Computed values

## OH-terminated amorphous SiO2 (4.1 OH nm⁻²), reaction O-[C4H12NSi]* + Hf(MeCp)2Me(OMe) → O-Hf(MeCp)2(OMe)* + [C4H12NSi]Me (Hf(MeCp)2Me(OMe) = methoxo(methyl)bis(methylcyclopentadienyl)hafnium) at a full inhibitor layer of bis(dimethylamino)dimethylsilane (bound by SiMe2(NMe2)2 + H* → SiC4H12N* + C2H7N; 2.1 per nm²), A = 1.45 nm², P = 10 Pa
transition-state theory on ωB97M-V//r2SCAN+rVV10 results
remark: not checked against measurements; a higher saddle may lie on the way; an unconfirmed saddle; one patch of a glass that a learned potential made; the slab has a lower form; with estimated vibrations
common logarithm of the net per-site reaction rate in s⁻¹ at 150 °C, competition from other reactions ignored: -24.0
common logarithm of the net per-site reaction rate in s⁻¹ at 250 °C, competition from other reactions ignored: -19.8
common logarithm of the net per-site reaction rate in s⁻¹ at 350 °C, competition from other reactions ignored: -17.0

## bare Ru(0001), reaction Ru(dmbd)(CO)3 → Ru(dmbd)(CO)2* + CO* (Ru(dmbd)(CO)3 = tricarbonyl(2,3-dimethylbutadiene)ruthenium) at a full inhibitor layer of acetylacetone (enol) (bound by Hacac → C5H7O2* + ½ H2; 2.5 per nm²), less one molecule per cell,, 1.57 nm² cell, gas at 10 Pa
transition-state theory on rev-vdW-DF2//r2SCAN+rVV10 results
remark: not checked against measurements; a higher saddle may lie on the way; an upper limit; the rate leaves out the wait in a deeper state, so may be far too fast; with estimated vibrations
common logarithm of the net per-site reaction rate in s⁻¹ at 150 °C, competition from other reactions ignored: 4.2
common logarithm of the net per-site reaction rate in s⁻¹ at 250 °C, competition from other reactions ignored: 4.1
common logarithm of the net per-site reaction rate in s⁻¹ at 350 °C, competition from other reactions ignored: 4.1

## OH-terminated amorphous Al2O3 (7.2 OH nm⁻²), reaction O-H* + Hf(NMe2)4 → O-Hf(NMe2)3* + HNMe2 (Hf(NMe2)4 = tetrakis(dimethylamido)hafnium) at a full inhibitor layer of ethanol (bound by EtOH + OH* → C2H5O* + H2O; 5.4 per nm²), less one molecule per cell,, A = 1.11 nm², P = 10 Pa
transition-state theory on rev-vdW-DF2//r2SCAN+rVV10 results
remark: not checked against measurements; from a constrained structure, not a true saddle; one patch of a glass that a learned potential made; the slab has a lower form; with estimated vibrations
common logarithm of the net per-site reaction rate in s⁻¹ at 150 °C, competition from other reactions ignored: -15.0
common logarithm of the net per-site reaction rate in s⁻¹ at 250 °C, competition from other reactions ignored: -13.1
common logarithm of the net per-site reaction rate in s⁻¹ at 350 °C, competition from other reactions ignored: -11.9

## a-Si3N4 with an areal density of 4.3 per nm² for NH2 and 4.3 per nm² for NH, reaction [C2H3O2]* + WCl5 → Cl* + [C2H3O2]WCl4 at a full inhibitor layer of acetic acid (bound by AcOH + NH2* → C2H3O2* + NH3; 4.3 per nm²), A = 1.16 nm², P = 10 Pa
transition-state theory on rev-vdW-DF2//r2SCAN+rVV10 results
remark: not checked against measurements; its edge-sharing tetrahedra may be unusually reactive; one patch of a glass that a learned potential made; the slab has a lower form; with estimated vibrations
common logarithm of the net per-site reaction rate in s⁻¹ at 250 °C, competition from other reactions ignored: -4.6
common logarithm of the net per-site reaction rate in s⁻¹ at 400 °C, competition from other reactions ignored: -3.7
common logarithm of the net per-site reaction rate in s⁻¹ at 550 °C, competition from other reactions ignored: -3.1

## OH-terminated amorphous HfO2 (6.7 OH nm⁻²), reaction O-H* + HfCp2Me2 → O-Hf(C5H5)2Me* + CH4 (HfCp2Me2 = bis(cyclopentadienyl)dimethylhafnium) at a full inhibitor layer of (dimethylamino)trimethylsilane (bound by SiMe3(NMe2) + H* → SiC3H9* + C2H7N; 2.5 per nm²), A = 1.19 nm², P = 10 Pa
transition-state theory on HSE06-D3(BJ)//r2SCAN+rVV10 results
remark: not checked against measurements; one patch of a glass that a learned potential made; with estimated vibrations
common logarithm of the net per-site reaction rate in s⁻¹ at 150 °C, competition from other reactions ignored: -19.0
common logarithm of the net per-site reaction rate in s⁻¹ at 250 °C, competition from other reactions ignored: -15.9
common logarithm of the net per-site reaction rate in s⁻¹ at 350 °C, competition from other reactions ignored: -13.7

## bare tungsten(110), reaction Zr(NMe2)4 → C8H23N4Zr* + H* (by C-H scission; Zr(NMe2)4 = tetrakis(dimethylamido)zirconium) at a full inhibitor layer of aniline (bound by aniline → C6H6N* + ½ H2; 2.0 per nm²), A = 1.48 nm², P = 10 Pa
transition-state theory on optB88-vdW//r2SCAN+rVV10 results
remark: not checked against measurements; assumes that the H is carried off; its electronic state is in doubt; with estimated vibrations
common logarithm of the net per-site reaction rate in s⁻¹ at 150 °C, competition from other reactions ignored: 0.1
common logarithm of the net per-site reaction rate in s⁻¹ at 250 °C, competition from other reactions ignored: -1.3
common logarithm of the net per-site reaction rate in s⁻¹ at 350 °C, competition from other reactions ignored: -2.2